Computed values

optB86b-vdW gives a bilayer of MoSSe (Se-Mo-S from the bottom) on MoSSe (S-Mo-Se from the bottom) sliding from AbA BcB to AbA CaC stacking (under a vertical pressure of 8 GPa, sites lettered from the bottom, anions in capitals) (remark: not checked against measurements; sensitive to the choice of valence shells) an energy barrier to lateral sliding of the layers of 61.91 meV per unit cell, a sliding energy barrier per unit area of 6.872 meV/Å² and a maximum interlayer shear stress of 1848 MPa.
rev-vdW-DF2 predicts that a parallel-stacked WSi2N4 bilayer on the sliding path from AbBcBbA BcCaCcB to AbBcBbA CaAbAaC stacking (under a vertical pressure of 1 GPa, sites lettered from the bottom, anions in capitals) (remark: not checked against measurements; this method probably binds layers somewhat too strongly) has an energy barrier to lateral sliding of the layers of 15.29 meV per unit cell and a sliding energy barrier per unit area of 2.086 meV/Å².
rev-vdW-DF2 predicts that bilayer WSSe along the AbA BcB → AbA CaC sliding path (bottom layer S-W-Se, top layer Se-W-S, read upward) (under a vertical pressure of 1 GPa, sites lettered from the bottom, anions in capitals) (remark: not checked against measurements; sensitive to the choice of valence shells) has an energy barrier to lateral sliding of the layers of 20.45 meV per unit cell, a sliding energy barrier per unit area of 2.259 meV/Å² and a maximum interlayer shear stress of 610 MPa.
r²SCAN+rVV10 predicts that a parallel bilayer of GaSe-type AlS on PtS2 sliding from AbC AbbA to AbC BccB stacking (sites lettered from the bottom, anions in capitals, strained to a common lattice) (remark: not checked against measurements) has a sliding barrier per unit cell out of AbC BccB stacking of 14.47 meV per unit cell, a sliding barrier per area (out of AbC BccB stacking) of 1.332 meV/Å², a sliding barrier out of AbC AbbA stacking of 14.12 meV per unit cell and a peak interlayer shear stress (out of AbC BccB stacking) of 316 MPa.
rev-vdW-DF2 predicts that a parallel-oriented WS2 bilayer during a lateral shift of its top layer from AbA BcB to AbA CaC stacking (under a vertical pressure of 2 GPa, sites lettered from the bottom, anions in capitals) (remark: not checked against measurements; this method probably binds layers somewhat too strongly) has an energy barrier to lateral sliding of the layers of 27.05 meV per unit cell and a sliding energy barrier per unit area of 3.108 meV/Å².
optB86b-vdW predicts that a parallel-stacked MoSi2N4 bilayer on the sliding path from AbBcBbA BcCaCcB to AbBcBbA CaAbAaC stacking (under a vertical pressure of 4 GPa, sites lettered from the bottom, anions in capitals) (remark: not checked against measurements; this method probably binds layers somewhat too strongly) has an energy barrier to lateral sliding of the layers of 25.35 meV per unit cell and a sliding energy barrier per unit area of 3.474 meV/Å².